Simulation summary

Within B3LYP-D3(BJ) saddle energies with OrbMol vibrations in Eyring rates, HF + CF₃COOH (T = 200 °C, p = 3000 Pa) (remark: the pressure is the additive's, beside 1,000 Pa of HF) is found to have a branching fraction of the additive-assisted channel in nitride etching of 0.98 and a log10 of the selectivity toward nitride of 5.51.